We ran B3LYP-D4/C-PCM on the fourth intermediate in the aqueous cleavage of the Si-N bond of Si(NH2)2F-NHSiH3 (a cluster model of silicon nitride) by NH2O⁻ (3 further explicit waters, etchant at 1 mol/L, associative path; at this point: adduct) and found that its length of the Si–N bond to the leaving group is 1.978 Å.
When interstitial oxygen in amorphous indium gallium zinc oxide (In:Ga:Zn = 10:1:1) (charge 0, as a peroxide ion, with O bonded to Zn at 2.10 Å, In at 2.28 Å, and O bonded to In at 2.18 Å, In at 2.19 Å, In at 2.37 Å) is calculated with DFT-r2SCAN (remark: a learned potential made the glass), the bond length d(O-O) is 1.472 Å, the ω_max of the defect (harmonic, host fixed) is 855 cm-1 and the mean q_Bader of that O is -0.70 e.
When a slab model of the orthorhombic Pca21 Hf0.5Zr0.5O2 (110) surface (free-standing, 8 cation layers) (polar axis c, Hf and Zr in alternate planes, bare) is calculated with r2SCAN+rVV10 (remark: not checked against measurements; the k-mesh can miss a band edge), the average bulk-based EA of the two surfaces is 1.57 eV.
We ran harmonic transition-state theory on r2SCAN+rVV10//rev-vdW-DF2 on the elementary step CH2N* → CH2* + N* at the Ni/Si-terminated (111) surface of NiSi (remark: the same calculation in rev-vdW-DF2 missed its lab check on barriers) and found that its log10(k_f/s⁻¹) at 200 °C is -2.9, its log10(k_f/s⁻¹) at 300 °C is 0.0, its log10(k_f/s⁻¹) at 400 °C is 2.1 and its log10 of the reverse rate constant in s⁻¹ at 300 °C, per site at unit coverages is -2.1.
We ran ωB97M-V//ωB97X-D3(BJ) on gaseous CoH(CO) (name: carbonylhydridocobalt) (remark: a ground state's spin is unsure) and found that its ΔE_relax (cation, neutral geometry → cation geometry) is -0.55 eV.
We ran PBE0-D3(BJ)//ωB97X-D3(BJ) (ωB97X-V for some structures) on an intermediate species in the vapor-phase ligand exchange of WOCl4 with AlH(CH3)2 producing WH(O)Cl3 and Al(CH3)2Cl (singlet, with both the old and the new bonds) (remark: not checked against measurements) and found that its 298 K enthalpy referenced to the isolated reactants is -102.1 kJ mol⁻¹.
When the reaction [C2H3O2]* + Ta(NMe2)5 → NMe2* + [C2H3O2]Ta(NMe2)4* (Ta(NMe2)5 = pentakis(dimethylamido)tantalum) at a full inhibitor layer of acetic acid (bound by AcOH → C2H3O2* + ½ H2; 7.6 per nm²), less one molecule per cell, on bare Ru(0001) slab (1.57 nm² cell, gas at 10 Pa) is calculated with transition-state theory on r2SCAN+rVV10 (remark: not checked against measurements; from a constrained structure, not a true saddle; with estimated vibrations), the log10 A (s⁻¹), reaction from the adsorbed state, 250 °C is 9.0 and the lg(k/s⁻¹) for the reaction starting from the adsorbed state, 250 °C is -20.0.
We ran transition-state theory on rev-vdW-DF2//r2SCAN+rVV10 on the reaction O-SiH2(NHtBu)* → O-SiH2(NH2)* + Me2C=CH2 (alkene elimination; following O-H* + SiH2(NHtBu)2 → O-SiH2(NHtBu)* + tBuNH2; the grafted Si is bonded to one O of the surface) on α-cristobalite SiO2(101) terminated by 4.9 non-geminal single silanol groups per nm² (1.63 nm² cell) (remark: not checked against measurements) and found that its lg(k/s⁻¹) at 100 °C is -8.7, its lg(k/s⁻¹) at 200 °C is -4.1, its lg(k/s⁻¹) at 300 °C is -1.1 and its lg(k/s⁻¹) at 400 °C is 1.1.
When the conversion of adsorbed CH2CHCH and adsorbed oxygen into adsorbed CHCHCH and adsorbed OH on Mo(110) is calculated with rev-vdW-DF2 (remark: this method missed its lab check), the reaction barrier referenced to the separately adsorbed reactants is 1.31 eV.
We ran LDA on r2SCAN+rVV10 geometries on a T-phase (P42/nmc) HfO2 (110) film with 6 layers of metal ions and vacuum on both sides (indexed on a 3.6 × 3.6 × 5.2 Å cell, bare, held to its symmetry) (remark: not checked against measurements) and found that its polymorph energy of the bulk from which the slab was cut, measured from the monoclinic (P21/c) bulk is 114.6 meV per cation.
When polar orthorhombic (Pca21) ZrO2 with Sc on 6.25% of the cation sites and compensating vacancies on 1.56% of the O sites ((001) film at -3% biaxial strain, one quasi-random Zr30Sc2O63 cell, single domain, axis 1 the long one and 3 along the polarization as counted from fluorite) is calculated with DFT-r2SCAN (remark: not checked against measurements; functionals disagree widely), the piezoelectric charge constant d33,f of a clamped film, perpendicular to the film plane is -0.31 pm/V.
We ran r2SCAN on HSE06 geometries on interstitial O in rutile SnO2 (P42/mnm) (charge +1, spin 1/2, about C1 symmetry, nucleus: Sn with 6 O at 2.06 to 2.07 Å, 4.27 Å from the atom with the most spin) and found that its net spin within the atom's Voronoi cell is 0.000 electrons.
When Pd2Tl (Pnma) (r2SCAN structure, axes b < a < c) is calculated with r2SCAN with spin–orbit coupling + Boltzmann transport with a constant mean free path (remark: not checked against measurements), the orbital contribution to the transverse MR ratio (3-axis avg., B·λ = 100 T·nm) is 2.4 %, the orbital contribution to the transverse MR ratio (3-axis avg., B·λ = 1000 T·nm) is 55 %, the longitudinal orbital magnetoresistance Δρ/ρ at Bℓ = 100 T nm, averaged over three axes is 1.2 % and the longitudinal orbital magnetoresistance Δρ/ρ at Bℓ = 1000 T nm, averaged over three axes is 24 %.
We ran optB88-vdW//r2SCAN+rVV10 on the reaction Mo(CO)6 → Mo(CO)5* + CO on amorphous Si3N4 with 4.3 NH2 and 4.3 NH per nm² (1.16 nm² cell) (remark: not checked against measurements; its edge-sharing tetrahedra may be unusually reactive; one patch of a glass that a learned potential made; the slab has a lower form) and found that its final-state energy with products adsorbed, relative to reactants at infinite separation is -0.52 eV, its reaction energy between isolated reactants and isolated products is -0.15 eV and its E_des of the gaseous product is 0.37 eV.
When an O atom (bonded to 3 In; 3.34 Å from the defect) at an O vacancy holding one H (charge +1; as H on metal; the missing O was bonded to 3 In and 1 Ga; nearest metals In at 2.0 Å, In at 2.2 Å, In at 2.3 Å, Ga at 2.9 Å and In at 3.7 Å) in amorphous In-Ga-O with In:Ga = 3:1 is calculated with DFT-r2SCAN (remark: such values missed their lab check; a learned potential made the glass), the ¹⁷O quadrupolar coupling constant C_Q is 5.82 MHz and the η_Q is 0.33.
We ran PBE0-D3(BJ)//ωB97X-D3(BJ) on the reaction RuH(CO)3(g) → Ru(CO)3(g) + H(g) (remark: not checked against measurements) and found that its ΔE_diss(0 K) is 2.58 eV.
When SiBr3N(CH3)2* decomposition to SiBr2N(CH3)2* + Br* on the Si termination of C49-TiSi2(021) in the a < c < b cell setting is calculated with optB88-vdW//rev-vdW-DF2 (remark: the same calculation in rev-vdW-DF2 missed its lab check), the activation energy (E_a) relative to the adsorbed reactant state is 0.39 eV and the energy of the activated complex relative to the reactant in the gas phase is -0.49 eV.
When the Ni adatom on Ni/Si-terminated fluorite NiSi2(110) (ideal cut) is calculated with DFT-r2SCAN (remark: this method missed its lab check on pure metals' adatoms; which defect holds an off-stoichiometry is unsure; a lower path may exist; this ideal face wouldn't be stable in equilibrium), the effective diffusion barrier across [-110], formation energy plus migration barrier, stoichiometric crystal at 300 °C is 3.04 eV.
We ran scalar-relativistic r2SCAN on the arsenic–mercury neutral-atom pair in isolation (lowest electronic state found, the interaction energy over the bare nuclei's repulsion) (remark: not checked against measurements) and found that its screening function Φ(R = 2.4 Å) is 7.79e-06, its screening function Φ(R = 2.6 Å) is -8.11e-06 and its screening function Φ(R = 2.8 Å) is -1.24e-05.
We ran ωB97M-V//r2SCAN+rVV10 on the etch reaction HfF4(s) + 3 C2H6(g) → HfF(C2H5)3(g) + 3 HF(g) of bulk HfF4 (C2/c) (remark: only r2SCAN+rVV10 has a lab check's verdict) and found that its overall reaction energy per removed atom is 10.09 eV.
We ran B2GP-PLYP-D3(BJ)//ωB97X-D3(BJ) on the gas-phase dissociation CuCl(NCMe) → Cu(NCMe) + Cl (NCMe: acetonitrile) (remark: not checked against measurements) and found that its ΔE_diss(0 K) is 5.13 eV.
When vanadium (V, which isn't a vacancy) on Ga's site in InGaZnO4 (P2/m) (with its cations ordered, net spin 1 μB at charge +1 and 2 μB at charge 0) is calculated with DFT-HSE06 (remark: the carrier changes its orbital on the way; such barriers missed their lab check, and real ones can be far lower), the classical e⁻ capture barrier (CCD curve crossing, q_initial = +1) is 0.13 eV, the Marcus barrier for electron capture in charge state +1 is 0.11 eV and the hole capture barrier from Marcus theory (initial charge state 0) is 0.33 eV.
When Ni substituting for Al at the coincidence interface of NiAl(110) with two sheets of graphene (most stable site, one antisite atom per 1.04 nm², matched at 9:20 surface cells, rotated by 30°, graphene strained by 0.8% and -1.2%) is calculated with r2SCAN+rVV10 (remark: an idealized interface, with no sites tried inside the graphene), the nearest-neighbour Ni-Ni distance of the antisite atom is 2.40 Å, the shortest Ni-Al bond length at the antisite atom is 2.77 Å, the Bader atomic charge, Ni antisite atom is -0.19 e, the μ_Hirshfeld of the Ni antisite is 0.00 μ_B and the Voronoi volume of the Ni antisite is 11.3 Å^3.
When the reaction Hf(OiPr)4 → Hf(OiPr)3* + OiPr* (Hf(OiPr)4 = tetraisopropoxohafnium) at a full inhibitor layer of butanethiol (bound by BuSH → C4H9S* + ½ H2; 6.1 per nm²) on bare Cu(111) slab (1.48 nm² cell, gas at 10 Pa) is calculated with transition-state theory on rev-vdW-DF2//r2SCAN+rVV10 (remark: not checked against measurements; a structure isn't fully relaxed; a surface atom is drawn up, over an unknown barrier; from a constrained structure, not a true saddle; its electronic state is in doubt; with estimated vibrations), the lg(k/s⁻¹) for the reaction starting from the adsorbed state, 250 °C is -28.0.
When an O atom (bonded to 1 Ti at 1.95 Å and 2 Hf at 2.12 to 2.21 Å; 3.1 Å from the defect's centre; 2.1 Å into the monoclinic HfO2(010) from the electrode's outer plane) at C on N's site (in the electrode's outer plane) in a stack of monoclinic HfO2(010) between TiN(001) electrodes with 3.7 more O per nm² is calculated with PBEsol ΔSCF on r2SCAN geometries (remark: atoms' shifts narrowly missed their lab check; one small model of the interface; the oxide's binding energies are probably too high), the O 1s core-level binding energy referenced to E_F and calibrated against one experimental peak is 530.35 eV.
When CaPd2As2 (No. 139) (r2SCAN structure) is calculated with r2SCAN with spin–orbit coupling, the product of bulk resistivity and electron mean free path for current along a, with constant mean free path is 17.6 ×10⁻¹⁶ Ω m², the product of bulk resistivity and electron mean free path for current along c, with constant mean free path is 10.5 ×10⁻¹⁶ Ω m² and the ratio λ/⟨σ⟩ of mean free path to direction-averaged conductivity (constant λ) is 14.4 ×10⁻¹⁶ Ω m².
We ran r2SCAN+rVV10 on GeEt4 adsorbed on hydroxylated α-Al2O3(0001), with 15.3 bridging OH per nm² (coverage 0.73 per nm², intact) and found that its adsorbate charge state from Bader charge analysis (net charge, electron gain negative) is 0.00 e and its vacuum energy level shift on adsorption is -0.01 eV.
We ran DD-r2SCAN on vanadium at an interstitial site in zinc-blende Si0.5Ge0.5 (No. 216) (an ordered alloy, net spin 4 μB at charge +1 and 3 μB at charge 0, in a metastable form at charge 0) (remark: a lower electronic state was found; such values missed their lab check) and found that its Franck-Condon photoionization energy for electron release from charge 0 is 0.10 eV and its vertical transition energy for radiative hole capture, initial charge state 0 is 1.00 eV.
When an O atom (neighbours Ga at 1.80 Å (which has 3 O), Zn at 1.94 Å (4 O), Zn at 2.00 Å (5 O); 3.05 Å from the defect) at an O vacancy (charge +1; the missing O was bonded to 2 Ga and 1 Zn; nearest metals Ga at 1.4 Å, Ga at 1.7 Å, Zn at 2.6 Å, Zn at 3.1 Å and Zn at 3.2 Å) in amorphous Ga-Zn-O with Ga:Zn = 1:5 is calculated with DFT-r2SCAN (remark: not checked against measurements; a learned potential made the glass; the structure isn't a minimum in HSE06; this form is never the stable one in HSE06), the contact hyperfine parameter for O-17 is -18.1 MHz, the ¹⁷O hyperfine coupling A_xx (smallest-magnitude principal value) is -5.2 MHz, the principal ¹⁷O HFCC (middle in magnitude) is -5.4 MHz and the principal ¹⁷O hyperfine coupling constant of largest magnitude is -43.8 MHz.
We ran r2SCAN+rVV10 on the reaction Si-CH3 + H2S → Si-SH + CH4 of one molecule with one Si-CH3 bond in organosilicate glass (SiCOH) with CH3/Si = 2/3 (Si27C18O45H54 model) (at one 1.84 Å bond picked for a low transition state, with the attacked Si bonded to 3 O and 1 C, and the leaving C to 3 H and 1 Si at angles of 109°, 112° and 112° to the bond, in the product) (remark: the glass is a bond-switching model) and found that its Si–S distance (attacked atom to the molecule's S) is 2.13 Å.
When the reaction [C6H5N]H* + Mo(NtBu)2(NMe2)2 → [C6H5N]Mo(NtBu)2(NMe2)* + HNMe2 (Mo(NtBu)2(NMe2)2 = bis(tert-butylimido)bis(dimethylamido)molybdenum) at a full inhibitor layer of aniline (bound by aniline → C6H6N* + ½ H2; 4.5 per nm²), less one molecule per cell, on bare TiN(100) slab (1.78 nm² cell, gas at 10 Pa) is calculated with transition-state theory on optB88-vdW//r2SCAN+rVV10 (remark: not checked against measurements; an unconfirmed saddle; with estimated vibrations), the Arrhenius activation energy referenced to the adsorbed state at 250 °C is 1.42 eV, the lg(k/s⁻¹) for the reaction starting from the adsorbed state, 250 °C is -5.1 and the log10 γ (γ = reaction probability per collision) at 250 °C is -19.8.
We ran r2SCAN+rVV10 on one CO2 molecule in methyl-terminated OSG (SiCOH) with Me/Si = 1.0 (Si22C22O33H66 cell) (at one cell's lowest site, centred 1.25 Å from the nearest atom of the undisturbed glass, closest contact O to H 2.53 Å, at rest) (remark: the glass is a bond-switching model) and found that its ω_harm of the guest (highest mode, fixed host) is 2410 cm-1, its 2nd highest harmonic frequency of the guest (host atoms fixed) is 1360 cm-1, its ω_harm of the guest (3rd highest mode, fixed host) is 630 cm-1, its 4th highest harmonic vibrational wavenumber of the guest in the rigid glass is 630 cm-1, its 5th highest harmonic vibrational wavenumber of the guest in the rigid glass is 130 cm-1 and its 6th highest harmonic vibrational wavenumber of the guest in the rigid glass is 100 cm-1.